Computed values

When the reaction NH2(g) + H* → NH3(g) (abstraction by a radical) at a surface Si atom on H-covered (11-20) surface of 4H-SiC (surface cell area 1.07 nm²) is calculated with ωB97M-V//r²SCAN+rVV10 (remark: r2SCAN+rVV10 missed its lab check on barriers; no saddle was found), the ΔE‡_overall, largest rise from any state to a subsequent one, desorption step included is 0.22 eV.
We ran DFT-r2SCAN on grain boundary diffusion of O in bcc Mo along the Σ3(112)[1-10] symmetric tilt boundary (remark: this method missed its lab check) and found that its energy of the segregated solute minus that at its most stable site in bulk Mo is -1.63 eV.
When one Ta atom on free-standing monolayer h-BN with a 21.8° tilt boundary of pentagons and heptagons, with B-B bonds is calculated with r²SCAN+rVV10 (remark: not checked against measurements), the E_b(top→bottom) through the sheet, referenced to the landing site is 2.06 eV and the permeation barrier through the sheet from the lower side, relative to the adsorption site where the atom lands is 2.06 eV.
When wurtzite GaN doped with 25% Sb on the cation sites (unstressed, disorder represented by a single Ga36Sb12N48 quasirandom cell) is calculated with DFT-HSE06 (remark: not checked against measurements), the static dielectric constant in the c-plane, strain-clamped is 20.48 and the ε_zz (static, z ∥ c) at constant strain is 17.27.
When an O vacancy near the interface of amorphous SiO2 on amorphous InGaZnO4 (4.3 Å into the amorphous InGaZnO4 from interface 2, at a site bonded to 4 Zn) is calculated with TASK (remark: one site in one model; shallow levels aren't counted; a nearby site is lower; a lower state of another sort isn't counted; includes a wider rearrangement of the stack; a lower structure may be missing), the lowest-formation-energy charge state with the Fermi level at the valence band edge of amorphous InGaZnO4 is 2 e and the stable charge state at the CBM of amorphous InGaZnO4 is 0.00 e.
We ran DFT-PBEsol on Mo/GaAs(110) (single adatom, bare surface) (remark: the same calculation in r2SCAN+rVV10 missed its lab check on barriers; a lower site may have been missed; it may sink or react before it hops; it lies within the top layers, so is no ordinary adatom; assumes that the spin changes freely along the path; functionals disagree on its spin) and found that its E_a for hopping along the fast-diffusion direction is 1.115 eV.
When an adatom of H on the Se face on free-standing monolayer WSSe (Janus 2H) is calculated with DFT-HSE06 (remark: the same atoms are lower as another defect; not checked against measurements), the binding energy of the free neutral atom to the sheet (positive if bound) is 0.20 eV.
When the gas-phase ion-pair dissociation e⁻ + InF(OH)2 → In(OH)2⁺ + F⁻ + e⁻ is calculated with r²SCAN-D4//ωB97X-D3(BJ) (remark: not checked against measurements), the thermodynamic threshold (T = 0 K) is 9.01 eV.
We ran DFT-r2SCAN on an O atom (bonded to 1 In and 3 Zn; 3.44 Å from the defect) at an O vacancy (charge 0; the missing O was bonded to 1 In and 4 Zn; nearest metals Zn at 1.7 Å, Zn at 1.7 Å, In at 2.3 Å, Zn at 2.3 Å and Zn at 2.4 Å) in amorphous ternary oxide containing indium and zinc in a mole ratio of 1 to 5 (remark: not checked against measurements; a learned potential made the glass; it may ionize in a larger cell; with the core hole its sign may differ) and found that its initial-state ΔBE(O 1s) vs. the O mean in the defect-free film is 0.33 eV and its O 1s binding energy shift without final-state effects, relative to the same atom in the absence of the defect is -0.25 eV.
When the reaction Al(C2H5)Cl2* → AlCl2* + C2H5* on Al-terminated θ-CuAl2(001) is calculated with optB88-vdW//rev-vdW-DF2 (remark: this method puts whole depositions too far uphill), the reaction energy E_rxn, non-interacting separate adsorbates is 0.09 eV.
When Ir(cyclo[CCHCHCHCH])* on Ir(111) is calculated with rev-vdW-DF2, the Bader net charge Q_ads is -0.18 e, the adsorption-induced work function change at a coverage of one adsorbate per 1.03 nm² is -1.09 eV and the highest-frequency harmonic mode of the adsorbate is 3099 cm-1.
We ran r²SCAN with semicore states on an O atom (bonded to 2 In and 2 Zn at 1.99 to 2.42 Å) in amorphous ternary oxide containing indium and zinc in a mole ratio of 1 to 1 (defect-free, melt-quenched sample 2) (remark: such values missed their lab check; a learned potential made the glass) and found that its ¹⁷O C_Q is 2.72 MHz.
We ran rev-vdW-DF2 on Mo(OH)N adsorbed on Mo/N-terminated β-Mo2N(001) and found that its d_min(Mo_ads-Mo_surf) is 2.62 Å, its smallest bond length between N of the adsorbate and Mo of the surface is 1.98 Å, its smallest bond length between O of the adsorbate and Mo of the surface is 2.18 Å, its d(Mo–N) in the adsorbate is 1.79 Å, its d(Mo–O) in the adsorbate is 2.05 Å and its d(O–H) in the adsorbate is 0.97 Å.
We ran PBE0-D3(BJ) on the gas-phase reaction ReCp(C2Me2)(CO)2 → ReCp(C2Me2)(CO) + CO (C2Me2: 2-butyne) and found that its d(Re-C) to the leaving ligand in the reactant is 1.892 Å, its total Wiberg-Mayer bond order to the dissociating ligand is 1.21, its k_rel (relaxed force constant) of the bond undergoing dissociation is 407 N/m, its Bader charge of the leaving ligand in the reactant is -0.35 e and its bond snapping energy (electronic, unrelaxed fragments) is 334 kJ mol⁻¹.
When one HF molecule in amorphous SiO2 with one OH group per six Si atoms (Si36O75H6 model) (in the ring of 11 Si and 11 O forming one cell's limiting constriction, whose centre lies 1.67 Å from the nearest atom of the undistorted network, shortest contact 1.47 Å for H···O) is calculated with rev-vdW-DF2 on r²SCAN+rVV10 geometries (remark: not checked against measurements; the glass is a bond-switching model), the energy barrier for permeation from the gas phase to the highest saddle point on the most favourable path through the glass is 0.27 eV and the energy barrier for diffusion along the easiest path through the glass (highest point minus lowest-energy site) is 0.99 eV.
We ran PBEsol on r²SCAN+rVV10 geometries on Dy/Ta co-substituted anatase TiO2 with 1 Dy and 1 Ta on the Ti sublattice per 8 f.u. (relaxed to zero stress, lowest-energy configuration sampled, SG P1, axes as in ideal anatase, a ≤ b) (remark: this method missed its lab check) and found that its clamped-ion permittivity ε_∞,a is 6.16, its electronic dielectric constant ε_∞ along b is 5.97 and its ε_∞ (E ∥ c) is 5.45.
We ran CCSD(T)//PBE0-D3(BJ) on the gas-phase reaction Al(iPr-amd)Cl2 → Al(CH3)Cl2 + CH3CH(CH3)NC(CH3)NCHCH3 (iPr-amd: N,N'-diisopropylacetamidinate) (remark: the same calculation in ωB97M-V missed its lab check on main-group barriers; the saddle lies below the separated products; a bond opens before this saddle, over an unknown barrier) and found that its single-step activation enthalpy at 298 K is 258.4 kJ mol⁻¹.
When an In atom (bonded to 6 O; to 5 O without the defect; 2.52 Å from the defect) at interstitial H (charge +1; as a hydroxyl; nearest metals In at 2.5 Å, In at 2.6 Å, In at 2.7 Å, In at 2.8 Å and In at 3.0 Å) in amorphous In2O3 (a-In2O3) is calculated with LAK on r²SCAN geometries (remark: such values missed their lab check, which had only other elements; a learned potential made the glass), the ¹¹⁵In nuclear quadrupole coupling constant (C_Q) is 302 MHz.
When a water molecule taken up intact or as two OH groups by an amorphous oxide of indium, gallium and zinc in the atomic ratio 1:3:2 (at a site beside a void where it rests at charge 0 as two hydroxyls, with O bonded to Ga at 1.91 Å, Zn at 2.05 Å, and O bonded to Zn at 2.03 Å, Zn at 2.06 Å, In at 2.17 Å) is calculated with DD-PBE0 (remark: a learned potential made the glass; not checked against measurements, and a related check on crystals missed; one site in one model; includes a lasting rearrangement of the glass), the E_2OH − E_molecule is -1.38 eV.
We ran DFT-r2SCAN on a Ti dopant on a Dy site in C-type Dy2O3 (Wyckoff 8a site, 6-fold coordinated by O, mean neighbour distance 2.28 Å) and found that its minimum Ti–O interatomic distance in charge state -1 is 2.26 Å and its displacement of Ti from the lattice site in charge state -1 is 0.00 Å.
We ran r²SCAN-D4//PBE0-D3(BJ) on the gas-phase reaction SiH2(CH3)2 → SiH2CH3 + CH3 (remark: not checked against measurements) and found that its ΔH_298K of reaction is 347.4 kJ mol⁻¹.
When the gas-phase reaction SnCl2(py) → SnCl2 + pyridine (py: pyridine) is calculated with r²SCAN-D4//PBE0-D3(BJ) (remark: not checked against measurements), the bond dissociation energy at 298 K (as an enthalpy) is 99.5 kJ mol⁻¹.
When the reaction Mo(PhEt)2 → C16H19Mo* + H* (by C-H scission; Mo(PhEt)2 = bis(ethylbenzene)molybdenum) at a full inhibitor layer of bis(dimethylamino)dimethylsilane (bound by SiMe2(NMe2)2 → SiC4H12N* + C2H6N*; 1.3 per nm²) on clean W(110) surface (1.48 nm² periodic slab, gas held at 10 Pa) is calculated with transition-state theory on optB88-vdW//r²SCAN+rVV10 (remark: not checked against measurements; the inhibitors move aside, over an unknown barrier; with estimated vibrations), the k_B T² d ln k/dT for the reaction from the adsorbed state at 250 °C is 1.10 eV, the log k (base 10, k in s⁻¹) for the surface reaction from the adsorbed state at 250 °C is 1.1 and the base-10 logarithm of the reverse rate coefficient in s⁻¹ at 250 °C is 1.7.
When a pair made of a Li dopant on an Al site and a Ti dopant on an Al site in AlN (global-minimum configuration found for each charge state) is calculated with DFT-HSE06 (remark: not checked against measurements), the ε(-1/-2) − E_VBM at ΔV/V = -1.5% (hydrostatic) is 4.607 eV, the ε(-1/-2) − E_VBM at ΔV/V = +1.5% (hydrostatic) is 4.494 eV, the (-1/-2) charge transition level above the VBM at -2% biaxial strain in the (001) plane is 4.919 eV, the (-1/-2) charge transition level above the VBM at +2% biaxial strain in the (001) plane is 4.171 eV, the (-1/-2) charge transition level above the VBM at -1% strain under uniaxial stress along [100], most favorable defect orientation is 4.625 eV and the (-1/-2) charge transition level above the VBM at +1% strain under uniaxial stress along [100], most favorable defect orientation is 4.490 eV.
We ran ωB97X-D3(BJ) on gaseous Pd(hfac)2⁻ (doublet, anion of: bis(hexafluoroacetylacetonato)palladium) and found that its distance between the central Pd atom and a coordinating O atom is 2.213 Å, its smallest O–Pd–O bond angle is 86 ° and its largest oxygen–palladium–oxygen bond angle is 180 °.
We ran r²SCAN with semicore states on a Ga atom (bonded to 5 O at 1.84 to 2.33 Å) in amorphous InGaZnO4 of low density (5.24 g/cm³) (defect-free, quenched sample 7) (remark: such values missed their lab check; a learned potential made the glass) and found that its gallium-71 quadrupolar coupling C_Q is 20.1 MHz.
We ran r²SCAN (VASP) on Cd_Ag at the ISF on the (111) plane in Ag (space group Fm-3m) (remark: this method missed its lab check; no larger than its uncertainty) and found that its change in fault energy per 1% of sites, estimated for a dilute random solid solution is -0.3 mJ/m².
We ran RPBE ΔSCF on r²SCAN+rVV10 geometries on a C atom (in CH3; bonded to 3 H, and to Si of the surface; 1.5 Å above the adsorbate-free surface's top heavy atom) of reacted GaMe3 (split into CH3Ga (on Ni and Si) and 2 × CH3 (on Si)) on bare, unpassivated NiSi(010) (space group No. 62, Pnma setting, b shortest) (surface concentration Γ = 0.89 nm⁻²) (remark: not checked against measurements; the thin slab distorts; the surface is metastable, as it has a lower form; other products may be lower) and found that its E_B(C 1s) + Φ(adsorbate-free surface) − E_B(C 1s, C bonded to 3 H and Ga in gas-phase GaMe3) is -1.28 eV.
When wurtzite AlN co-doped with Mg (8.33% of cation sites) and Hf (8.33% of cation sites) (unstressed, disorder represented by a single Al40Mg4Hf4N48 quasirandom cell) is calculated with DFT-r2SCAN, the longitudinal sound velocity v_33^D is 9.17 km s⁻¹.
When a single Au adatom on Au(111) under 1.5% biaxial compressive strain is calculated with r²SCAN+rVV10 (remark: not checked against measurements), the E_a for hopping along the fast-diffusion direction is 0.104 eV.
When the third transition state in the aqueous cleavage of the Si-H bond of Si(SiH3)(NH2)(OH)-H (a cluster model of silicon with nitrogen) by HF2⁻ (3 further explicit waters, etchant at 1 mol/L, associative path; at this point: Si-H breaks and H transfer) is calculated with B3LYP-D4/C-PCM, the Si–H_LG distance (LG: leaving group) is 1.762 Å and the absolute value of the imaginary frequency is 423 cm-1.
We ran HSE06+D3(BJ)//r²SCAN+rVV10 on Nb_2 cluster on monolayer WSe2 (most stable cluster geometry obtained, surface reaction not included) (remark: the same calculation in r2SCAN+rVV10 missed its lab check) and found that its energy per atom to break the cluster up completely into isolated adatoms on the surface is 0.93 eV, its E_detach (one atom to an isolated adatom) is 1.86 eV and its per-atom atomization energy of the supported cluster, to free atoms and the bare surface is 2.87 eV.